Computed values

Calculations on In₃Al₂P₅ (space group No. 44) with PBE yield an E_f of -0.4 eV atom⁻¹.

Calculations on a freestanding sheet of HfZrTa₂Se₈ with PET-MAD-S 1.6 (machine-learned potential) yield an E_f of -1.2 eV atom⁻¹.

Calculations on Zr₂TiN₃ (space group No. 71) with RPBE (remark: doubtful: it includes the strain energy of another functional's geometry) yield an E_f of -1.7 eV atom⁻¹.

Calculations on MgZnF₄ (space group No. 65) with PBE yield an E_f of -2.9 eV atom⁻¹.

Calculations on In₃GaSb₄ (space group No. 215) with PBEsol (remark: doubtful: it includes the strain energy of another functional's geometry) yield an E_f of -0.1 eV atom⁻¹.

With MACE-MPA-0 (machine-learned potential), we obtain for Ga₄Al₂P₃As₃ (space group No. 8) an E_f of -0.4 eV atom⁻¹.

Calculations on Ga₂AlAs₂Sb (space group No. 44) with PBEsol+D3(BJ) (remark: doubtful: it includes the strain energy of another functional's geometry) yield an E_f of -0.2 eV atom⁻¹.

With MACE-MPA-0 (machine-learned potential), we obtain for LaLuSc₂Al₄O₁₂ (space group No. 12) an E_f of -3.4 eV atom⁻¹.

Calculations on InGa7Al2As10 (space group Pm) with PBE yield an E_f of -0.3 eV atom⁻¹.

With PET-MAD-S 1.6 (machine-learned potential), we obtain for Ga3As2N (space group Cmc21) an E_f of -0.4 eV atom⁻¹.

With MACE-MPA-0 (machine-learned potential), we obtain for CoNiSi₄ (space group No. 12) an E_f of -0.4 eV atom⁻¹.

Calculations on ReSTe (space group No. 216) with LDA (remark: doubtful: it includes the strain energy of another functional's geometry) yield an E_f of -0.5 eV atom⁻¹.

Calculations on TaNbN₂ (space group No. 44) with PET-OMAD-S (machine-learned potential) yield an E_f of -1.4 eV atom⁻¹.

With rVV10, we obtain for PbSnO₂ (space group No. 119) an E_f of -1.4 eV atom⁻¹.

Calculations on a freestanding sheet of Nb₅S₈ (space group No. 12) (1 layer thick) with PBE+D3(BJ) yield an E_f of -1.2 eV atom⁻¹.

Calculations on a sheet of NbSTe (space group R3m) (1 layer) with LDA (remark: doubtful: it includes the strain energy of another functional's geometry) yield an E_f of -0.7 eV atom⁻¹.